DFT results

HSE06 predicts that Ba2PbSnSe3S in Pm, #6 has a bulk modulus K of 31 GPa.